Compound, Symmetry, Case, Functional, Remark, Result
Tl2SBr5Cl, I4mm, -, LDA, -, volume 26.1 Å³ per atom
cesium tin trichloride, I4/mcm, -, LDA, -, electron effective mass 0.13 electron masses
CuMnAs, P4/nmm, -1% biaxial strain in the (001) plane, MS-B86bl, not the ground state, magnetic moment 1.13 μB per atom
LiGeNO, Pmmn, -, r²SCAN, -, lowest optical phonon at the zone centre (negative if imaginary) 191.0 cm⁻¹; mean electronic relative permittivity 4.758; long-wavelength refractive index (mean over directions) 2.181
YCuS2, P2/m, -, r2SCAN+D3(BJ), -, hole mass (harmonic mean over directions) 0.564 m_e
YCuSe2, R-3m, -, rev-vdW-DF2, -, calculated smallest direct gap 2.123 eV
Ga5NP3As, Imm2, -, MS2, -, hole mass (harmonic mean over directions) 0.197 m_e
TaTiC2, Pmmn, -, PET-OMAD-S (machine-learned potential), -, formation energy -0.88 eV per atom
ordered Mo0.75W0.25O2, Pm-3m, -, r²SCAN, "doubtful: the cells may be in different spin or electronic states, so their differences needn't come from the stated change", magnetic moment 0.33 μB per atom
Nb2W2C3, Imm2, -, PBEsol, -, formation energy -0.30 eV per atom
TlInZnSiTe4, I222, +0.5% uniaxial strain along [100], HISS, -, volume 30.8 Å³ per atom
BeCdGe2Sb4, I-4, -, SevenNet-0 (machine-learned potential), -, shear modulus (Hill average) 6.93 GPa; Young's modulus (Hill average) 19.71 GPa; elastic constant C11 50.35 GPa; elastic constant C12 40.96 GPa; elastic constant C13 37.80 GPa; elastic constant C33 47.76 GPa